1. C13H11Br2NO in P-1: r2SCAN+rVV10 average volume of carbon atoms by Bader partitioning 10.4 Å³, average volume of hydrogen atoms by Bader partitioning 5.1 Å³, average volume of oxygen atoms by Bader partitioning 20.1 Å³, average volume of nitrogen atoms by Bader partitioning 11.2 Å³, average volume of bromine atoms by Bader partitioning 38.0 Å³
2. tetragonal MgAg<sub>6</sub>Au in P4/mmm: r2SCAN meta-GGA average volume of magnesium atoms by Bader partitioning 6.2 Å³, average volume of silver atoms by Bader partitioning 18.8 Å³, average volume of gold atoms by Bader partitioning 20.1 Å³
3. monoclinic LaPt<sub>3</sub>Al<sub>6</sub> in P2<sub>1</sub>/m: r2SCAN meta-GGA average volume of lanthanum atoms by Bader partitioning 22.9 Å³, average volume of platinum atoms by Bader partitioning 35.9 Å³, average volume of aluminum atoms by Bader partitioning 8.6 Å³
4. orthorhombic Sr<sub>4</sub>Pd<sub>5</sub>As<sub>5</sub> in Cmcm: r2SCAN meta-GGA average volume of strontium atoms by Bader partitioning 18.6 Å³, average volume of palladium atoms by Bader partitioning 22.7 Å³, average volume of arsenic atoms by Bader partitioning 24.3 Å³
5. orthorhombic VCuGaAl in Pmmm: r2SCAN meta-GGA average volume of vanadium atoms by Bader partitioning 12.0 Å³, average volume of copper atoms by Bader partitioning 15.1 Å³, average volume of gallium atoms by Bader partitioning 16.4 Å³, average volume of aluminum atoms by Bader partitioning 9.8 Å³
6. hexagonal LaAl<sub>3</sub> in P6<sub>3</sub>/mmc: r2SCAN meta-GGA average volume of lanthanum atoms by Bader partitioning 23.7 Å³, average volume of aluminum atoms by Bader partitioning 20.2 Å³
7. C14H15O22S4Sc3 in P-1: r2SCAN+rVV10 average volume of scandium atoms by Bader partitioning 8.4 Å³, average volume of hydrogen atoms by Bader partitioning 3.6 Å³, average volume of carbon atoms by Bader partitioning 9.4 Å³, average volume of oxygen atoms by Bader partitioning 17.0 Å³, average volume of sulfur atoms by Bader partitioning 5.1 Å³
8. orthorhombic LaMo<sub>2</sub>B<sub>6</sub> in Immm: r2SCAN meta-GGA average volume of lanthanum atoms by Bader partitioning 18.4 Å³, average volume of molybdenum atoms by Bader partitioning 12.4 Å³, average volume of boron atoms by Bader partitioning 8.9 Å³
9. monoclinic Nd<sub>2</sub>BC in C2/m: r2SCAN+rVV10 average volume of neodymium atoms by Bader partitioning 28.3 Å³, average volume of boron atoms by Bader partitioning 12.8 Å³, average volume of carbon atoms by Bader partitioning 17.3 Å³
10. trigonal NaSrIrCl<sub>6</sub> in P-31c: r2SCAN+rVV10 average volume of sodium atoms by Bader partitioning 9.7 Å³, average volume of strontium atoms by Bader partitioning 19.0 Å³, average volume of iridium atoms by Bader partitioning 15.0 Å³, average volume of chlorine atoms by Bader partitioning 30.5 Å³
11. tetragonal YCo<sub>2</sub>Ge<sub>2</sub> in P4/nmm: r2SCAN meta-GGA average volume of yttrium atoms by Bader partitioning 14.8 Å³, average volume of cobalt atoms by Bader partitioning 14.4 Å³, average volume of germanium atoms by Bader partitioning 17.6 Å³
12. rhombohedral KSr<sub>2</sub>AtO<sub>6</sub> in R-3: r2SCAN meta-GGA average volume of potassium atoms by Bader partitioning 17.8 Å³, average volume of strontium atoms by Bader partitioning 18.6 Å³, average volume of astatine atoms by Bader partitioning 11.1 Å³, average volume of oxygen atoms by Bader partitioning 16.6 Å³